Simulation summary

orthorhombic AlGa$_2$Ca [#62] | r2SCAN | enthalpy of formation: -0.47 eV atom⁻¹
tetragonal Hf$_3$Te [#82] | r²SCAN+SOC (remark: doubtful: it includes the strain energy of another functional's geometry) | enthalpy of formation: -0.39 eV atom⁻¹
CaY5Se6 [C2/m] | PET-OMat-S (machine-learned potential) | enthalpy of formation: -1.81 eV atom⁻¹
Y5Ga2Ge2 [Cm] | optB88-vdW (remark: doubtful: it includes the strain energy of another functional's geometry) | enthalpy of formation: -0.75 eV atom⁻¹
monoclinic SnMo$_2$WS$_8$ [#6], isolated sheet, 1L | mBEEF (remark: doubtful: it includes the strain energy of another functional's geometry) | enthalpy of formation: -0.53 eV atom⁻¹
monoclinic Sn$_2$SrTe$_3$ [#12] | LDA | enthalpy of formation: -0.75 eV atom⁻¹
monoclinic MoZrS$_2$Te$_2$ [#8] | rVV10 | enthalpy of formation: -0.76 eV atom⁻¹
trigonal Rh$_9$TaPu$_2$ [#164] | mBEEF (remark: doubtful: it includes the strain energy of another functional's geometry) | enthalpy of formation: -0.30 eV atom⁻¹
orthorhombic PbGe$_{11}$O$_{16}$ [#21] | r2SCAN | enthalpy of formation: -1.38 eV atom⁻¹
MoRu2Al [P4/mmm] | HSE06 (remark: doubtful: it includes the strain energy of another functional's geometry) | enthalpy of formation: -0.47 eV atom⁻¹
RuPd2O6 [P-31m] | rVV10 | enthalpy of formation: -0.63 eV atom⁻¹
tetragonal ZnIrMg$_6$ [#139] | PBEsol | enthalpy of formation: -0.13 eV atom⁻¹